[r²SCAN+rVV10] MgBaTe₂(100) surface (space group #62): surface energy per unit area = 0.5 J m⁻²
[r²SCAN] Al₂Cu₂Te₃S (space group #5): lattice thermal conductivity along the a axis at 300 K from the Boltzmann transport equation with r2SCAN = 7.54 W/(m·K), κ_L along b at 300 K (r2SCAN, phonon BTE) = 6.27 W/(m·K), lattice thermal conductivity κ_L in the c direction at 300 K from the phonon BTE with the r2SCAN functional = 6.99 W/(m·K), r2SCAN BTE mean free path Λ_50 at 50% thermal conductivity accumulation at 300 K = 168.1 nm, average LTC at 300 K excluding isotope scattering, from r2SCAN Boltzmann transport calculations = 7.07 W/(m·K), four-phonon (4ph) share of scattering among the phonons responsible for heat transport at 300 K from the Peierls–Boltzmann equation in r2SCAN = 11.8 %